DFT results

DFT-HSE06 predicts that amorphous Ge30Si16S54 (remark: a learned potential made the glass) has a computed gap without tail states of 2.448 eV.